DFT results

PBEsol gives Ag<sub>4</sub>OS (space group P-43m) an E<sub>form</sub> of 0.0 eV atom⁻¹. PBE gives LaBiAl<sub>2</sub>O<sub>6</sub> (space group R32) an orientationally averaged effective hole mass (harmonic average) of 1.870 m_0.